r²SCAN gives a Ga atom (bonded to 4 O; to 6 O without the defect; 2.00 Å from the defect) at an O vacancy (charge +2; the missing O was bonded to 2 In and 2 Ga; nearest metals Ga at 2.0 Å, In at 2.4 Å, In at 3.0 Å, Ga at 3.1 Å and In at 3.3 Å) in amorphous In-Ga oxide (In:Ga = 1:5) (remark: not checked against measurements; a learned potential made the glass; includes a lasting rearrangement of the glass; without the cell's charged background, about 0.2 eV higher per unit of positive charge; with the core hole its sign may differ) an initial-state contribution to the Ga 1s binding energy shift from the average over Ga atoms in the defect-free film of 0.15 eV and a Ga 1s binding energy shift without final-state effects, relative to the same atom in the absence of the defect of 0.37 eV.

r2SCAN ΔSCF on r2SCAN+rVV10 geometries gives a C atom (bonded to 3 H and C; one of 2 alike) of intact adsorbed iPrOH on bare TiN (100) substrate (coverage 0.86 × 10¹⁴ cm⁻²) (remark: its lab check passed, but had no case like this; the hole is probably overscreened in this small cell) a C 1s core-level binding energy (CLBE, Fermi-level reference, aligned to one measured peak) of 286.42 eV.

ωB97M-V//ωB97X-D3(BJ) gives gaseous TaCl4(NHMe2) (name: tetrachloro(dimethylamine)tantalum) (remark: not checked against measurements) an adiabatic ionization potential of 6.72 eV.

r2SCAN+rVV10 gives Ta single atom + 21.8° 5/7 tilt GB (B-B bonds) in free-standing h-BN monolayer (adsorbed from above) a Bader effective charge of Ta, positive for electron loss of 1.19 e, a Hirshfeld moment on Ta of 1.17 μ_B, a total spin moment of the cell of 1 μ_B, a shortest tantalum–nitrogen distance of 1.96 angstrom and a shortest tantalum–boron distance of 2.06 angstrom.

ωB97X-D3(BJ) predicts that the oxidative addition (OA) saddle point of the gas-phase reaction IrCl3 + H2 → IrH2Cl3 (singlet path, step 2 of 2) has a d(H–H) of the breaking bond of 1.32 angstrom, a Mayer index for the H–H bond that undergoes scission of 0.18, an Ir–H bond length (shorter bond formed by the reaction) of 1.55 angstrom, an Ir-H Mayer index, shorter of the reaction's new bonds of 0.80, a r(Ir–H) for the longer of the bonds formed in the reaction of 1.58 angstrom and an Ir–H bond order (Mayer) for the longer of the bonds formed in the reaction of 0.69.

RPBE//rev-vdW-DF2 gives CH3 adsorbed on Mo(321) (remark: the same calculation in rev-vdW-DF2 missed its lab check) an adsorption energy (negative values indicate binding) of -2.34 eV and a ΔE$_{f}$ [CH$_{4}$(g)/H$_{2}$(g) reference] of 0.03 eV.

RPBE at r2SCAN's lattice predicts that a $\mathrm{F_{i}}$-$\mathrm{N_{Si}}$ pair in Si (charge 0, C1 but nearly Cs symmetry, local vibrational mode: the highest of 3, mainly a stretch of Si-F) has a harmonic mode frequency ω (64-site supercell, Brillouin zone sampled at one point) of 797 1/cm.

r2SCAN with HSE06 band edges predicts that Rh on Ti's site in tetragonal BaTiO3 (P4mm) (remark: the perfect host is probably unstable at 0 K; less sure for a partly filled d or f shell; the host's gap is unsure) has an E(2+/+) - E$_{VBM}$ of 0.86 eV, an E$_{CBM}$ - E(2+/+) of 2.45 eV, an E(-/2-) - E$_{VBM}$ of 2.97 eV and an E$_{CBM}$ - E(-/2-) of 0.33 eV.

ωB97M-V//ωB97X-D3(BJ) predicts that the gas-phase ion-pair formation e⁻ + TiCl4(NMe3) → TiCl3(NMe3)⁺ + Cl⁻ + e⁻ (remark: not checked against measurements) has a thermochemical onset at 0 K of 6.44 eV.

HSE06//r2SCAN+rVV10 gives the reaction OH(surface) + HF(g) → F(surface) + H2O(g) on hydroxylated wurtzite ZnO(0001), with 5.6 bridging OH per nm², after replacing 3.7 OH per nm² by F (1.08 nm² cell) (remark: not checked against measurements; the polar slab has an unscreened field) a mean ΔE$_{rxn}$ from zero up to this coverage of -0.46 eV and a ΔE$_{r}$ averaged over the coverage interval starting at 1.9 nm⁻² and ending at this coverage of -0.39 eV.

RPBE ΔSCF on r2SCAN+rVV10 geometries gives a Cl atom (in Cl4Ta; bonded to Ta, and to Ir of the surface; one of 3 alike) of the adsorbed product of the step TaCl5 → TaCl4* + Cl* on clean Ir(111) surface (coverage 0.98 × 10¹⁴ cm⁻²) (remark: its lab check passed, but had no case like this; the product may have lower forms) a Cl 2p3/2 core-level binding energy (CLBE, Fermi-level reference, aligned to one measured peak) of 198.72 eV.

transition-state theory on HSE06-D3(BJ)//r2SCAN+rVV10 gives the reaction N (adatom) + Sb (top layer) → N (top layer) + Sb (adatom) (an adatom's exchange into the top layer) on clean (110) face of GaSb (1.58 nm² simulation cell) (remark: not checked against measurements; other bonds change too) a log10(k/s⁻¹) at 400 °C of 7.8, a log10(k/s⁻¹) at 550 °C of 8.6 and a log10(k/s⁻¹) at 700 °C of 9.2.

optB86b-vdW gives an 8-layer MoS$_{2}$ nanosheet with atomic planes ordered AbA BcB CaC AbA BcB CaC AbA BcB from bottom to top (bottom-up stacking notation, uppercase anions) (remark: not checked against measurements) an interlayer gap d between layers 7 and 8 from the bottom, measured between facing atomic planes of 3.036 angstrom.

harmonic transition-state theory on RPBE//rev-vdW-DF2 gives the reaction Ru(CH2CHCH2)(CH2CCH2)(cod)* → Ru(CH2CHCH2)(cod)* + CH2CCH2* on Ru(0001) (cod: 1,5-cyclooctadiene) (remark: the barrier may be far too high, as the path may not begin at the reactant's lowest pose) a 300 °C reverse rate constant per site at unit coverages, log10(k/s⁻¹) of 2.7.

r²SCAN gives the (100) twin boundary in monoclinic ZrO$_{2}$ (remark: from thin grains and few k-points, so it can be tenths of an eV off) a computed E$_{g}$ of 4.14 eV.

HISS predicts that the $\mathrm{C_{O}}$ defect in beta-Ga$_{2}$O$_{3}$ (C2/m) (3-fold Ga-coordinated O site, mean distance 1.87 Å, total magnetic moment 0 μB for q = +2 and 1 μB for q = +1, metastable configuration for q = +2) (remark: one charge is never the lowest (negative U); a lower electronic state was found; such barriers missed their lab check, and real ones can be far lower) has an E$_{b}$,n (classical, CC diagram, q = +2 before capture) of 0.43 eV and a Marcus activation energy for electron capture by the defect in charge state +2 of 0.42 eV.

ωB97X-D3(BJ) predicts that gaseous BeBr2⁺ (doublet, cation of: beryllium dibromide) has a harmonic vibrational frequency of mode 1 of 4 (ascending order) of 80 1/cm, a harmonic vibrational frequency of mode 2 of 4 (ascending order) of 129 1/cm, a harmonic vibrational frequency of mode 3 of 4 (ascending order) of 180 1/cm and a harmonic vibrational frequency of mode 4 of 4 (ascending order) of 754 1/cm.

ωB97M-V//ωB97X-D3(BJ) gives the reactant complex of the gas-phase ligand exchange Ni(CH2CHCH2)Cp + AlH3 → NiH(CH2CHCH2) + AlH2Cp (singlet) (remark: not checked against measurements) a H − H(separated reactants) at 298 K of -43.3 kJ mol⁻¹.

transition-state theory on r2SCAN+rVV10 predicts that the reaction O-H* + SiH4 → O-SiH3* + H2 on amorphous Al$_{2}$O$_{3}$ surface with an OH density of 7.2 nm⁻² (A = 1.11 nm², P = 10 Pa) (remark: this method missed its lab check on sticking probabilities; a higher saddle may lie on the way; an unconfirmed saddle; an upper limit; from a constrained structure, not a true saddle; includes a surface proton's move; one patch of a glass that a learned potential made; other bonds change too; the slab has a lower form) has an activation energy for reaction out of the adsorbed state from the Arrhenius equation at 250 °C of 0.67 eV, a log10 of the pre-exponential factor for the reaction from the adsorbed state in s⁻¹ at 250 °C of 11.6 and a log10 of the rate constant from the adsorbed state in s⁻¹ at 250 °C of 5.1.

RPBE//rev-vdW-DF2 gives atomic Cu adsorbed on Al-terminated θ-CuAl2(001) precovered with 21.9 Cu per nm² (periodic surface cell of 1.46 square nanometres) (remark: the same calculation in rev-vdW-DF2 missed its lab check on clean surfaces; the surface itself rearranges; the layer rearranges into a lower form than its reference; the layer has a lower arrangement that the search missed; the layer is metastable) a formation energy, Cu(s) reference of 0.38 eV and a ΔE$_{ads}$ relative to the clean surface (positive = weaker adsorption) of 0.05 eV.

r2SCAN+rVV10 gives tetragonal (P42/nmc) HfO$_{2}$ doped with 12.5 at.% Te (cation basis) (stress-free, Hf$_{28}$Te$_{4}$O$_{64}$ SQS supercell, one configuration) (remark: not checked against measurements; the tetragonal cell is distorted, and is tetragonal only on average) a min(a$_{pc}$, b$_{pc}$, c$_{pc}$) of 5.096 angstrom, an intermediate pseudocubic lattice constant of 5.141 angstrom and a longest edge of the pseudocubic cell of 5.260 angstrom.

ωB97M-V//ωB97X-D3(BJ) gives the gas-phase dissociation Mo(NtBu)2H2⁺ → Mo(NtBu)2H⁺ + H (remark: not checked against measurements) a dissociation energy at 0 K of 1.45 eV.

a collision-limit estimate on r2SCAN-D4//PBE0-D3(BJ) predicts that the gas-phase reaction Hf(OMe)3(OiPr) → Hf(OMe)3 + OiPr (remark: not checked against measurements) has a log10 k$_{∞}$ (s⁻¹), upper bound, 200 °C of -30.8, a log10 k$_{∞}$ (s⁻¹), upper bound, 300 °C of -21.7 and a log10 k$_{∞}$ (s⁻¹), upper bound, 400 °C of -15.3.

DFT-LDA gives polar orthorhombic (Pca21) ZrO2 with Ba on 3.12% of the cation sites and Ta on 6.25% of the cation sites (stress-free, one quasi-random Zr29Ta2BaO64 cell) (remark: not checked against measurements) an a lattice parameter of 5.227 angstrom, a unit-cell dimension along the b axis of 5.032 angstrom and a c of 5.047 angstrom.